Simulation summary

## WSe2/WSi2N4 heterobilayer
r²SCAN+rVV10 with HSE06 band edges results
band offset CBM(top layer) − CBM(bottom layer): -0.528 eV

## SrSnO3(001) [Pnma] covered by RuB2(110) [Pmmn]
r²SCAN+rVV10 with HSE06 band edges results
remark: this method failed a lab check: a barrier's change between two metals on one substrate
n-type Schottky barrier: 0.294 eV
p-type Schottky barrier: 3.28 eV

## orthorhombic Zr3P (301) surface (Pnma)
r2SCAN results
vacuum work function: 3.43 eV

## 1L-MoSSe (Se side down) contacted by Ti(11-20)
r²SCAN+rVV10 results
remark: the sheet didn't stay whole
rigid work of separation: 3.78 J m-2
monolayer–substrate separation: 2.06 Å
WF of the contact: 3.33 eV
change in vacuum level upon adsorption of the 2D material: 2.01 eV

## orthorhombic Ni2CoThY3KC9 (Pmn2_1)
r2SCAN results
mass density: 5.54 g/cc
energy relative to competing phases: 69 meV/atom
atomisation energy per atom: 6.28 eV per atom
density of states at the Fermi energy: 0.22 per eV per atom

## CoGa(111) [Pm-3m] covered by Ru(0001) [P6_3/mmc], coincidence cell 2
r²SCAN+rVV10 results
work of separation (WoS): 4.41 J m-2
shortest interatomic distance across the interface: 2.26 Å
ΔΦ (film relative to the substrate): 0.651 eV

## orthorhombic LaSBr (lanthanum sulfide bromide) (Pnma)
r²SCAN+rVV10 results
formation energy: -2.45 eV per atom

## tetragonal Cd28O5S23 (P-4m2)
HSE06 results
calculated min. direct gap: 1.22 eV
calculated fundamental gap including spin–orbit effects: 1.20 eV